Calculated properties

Task: estimate the r2SCAN-D4//ωB97X-D3(BJ) result for the gas-phase ion-pair formation e⁻ + Si(OMe)3(dmae) → Si(OMe)3⁻ + dmae⁺ (rearranged) + e⁻ (dmae: 2-dimethylaminoethoxo) (remark: not checked against measurements).
Answer: reaction threshold energy from thermochemistry at 0 K 8.63 eV

Task: estimate the CCSD(T)//ωB97X-D3(BJ) result for the gas-phase dissociative ionization e⁻ + AlCl2(StBu) → AlCl(StBu)⁺ (rearranged) + Cl + 2 e⁻ (remark: not checked against measurements).
Answer: reaction threshold energy from thermochemistry at 0 K 11.66 eV